Simulation summary

When Ba2CaTeO6 [Fm-3m] is calculated with DD-r²SCANH with spin-orbit coupling, the theoretical band gap is 6.6 eV.

When Fe₂Ga₅Ge [Pnnm] is calculated with DFT (r2SCAN), the ΔHf is 0.0 eV atom⁻¹.

We ran DFT (r2SCAN) on NaSmO₂ [I4₁/amd] and found that its atomic volume is 15 Å³ per atom.

We ran DFT (r2SCAN) on Y₂Rh₃Ge₅ [Ibam] and found that its crystallographic density Dx is 7.96 g/cm^3, its signed distance to the hull of all other phases (positive above) is -1 meV per atom, its cohesive energy per atom is 5.23 eV atom⁻¹ and its Fermi-level density of states is 0.46 per eV per atom.

We ran hybrid DFT (HSE06) on LiBeN [Pnma] and found that its theoretical minimum direct band gap is 4.09 eV.

When tetragonal PbTeO₃ is calculated with DFT (r2SCAN), the crystallographic density Dx is 7.36 g/cm^3, the signed distance to the hull of all other phases (positive above) is -10 meV per atom and the cohesive energy per atom is 3.94 eV atom⁻¹. Measurements on PbTeO3 (plumbotellurite, α, orthorhombic) find a density of 7.2 g/cm³.

When SrPdCd₂ [Cmcm] is calculated with DFT (r2SCAN), the magnetic moment per atom is 0.0 Bohr magnetons per atom.

When TiNb2O7 [Cm] is calculated with DFT (r2SCAN), the magnetic moment per atom is 0.0 Bohr magnetons per atom.

We ran DFT-PBE on FeRhSn [F4̄3m] and found that its ΔHf is -0.1 eV atom⁻¹.

When Sr₂TiGeN₄ [P4mm] is calculated with hybrid DFT (HSE06), the magnetic moment per atom is 0.0 Bohr magnetons per atom.

We ran DFT (r2SCAN) on CePtSi2 [P4/nmm] and found that its magnetic moment per atom is 0.0 Bohr magnetons per atom.

We ran DFT (r2SCAN) on LiBr₃ [C2/m] and found that its ion-clamped dielectric constant (r²SCAN) is 5.47.

When LiMnRe3O12 [P1] is calculated with r²SCAN+U, the atomic volume is 19 Å³ per atom.

We ran DFT (r2SCAN) on CaSnF₆ [R3̄] and found that its atomic volume is 17 Å³ per atom.

When Ta₄W₆Al₅ [Cmmm] is calculated with DFT-PBE, the magnetic moment per atom is 0.0 Bohr magnetons per atom.

When Fe6InGaSn2 [R3m] is calculated with DFT (r2SCAN), the atomic volume is 16 Å³ per atom.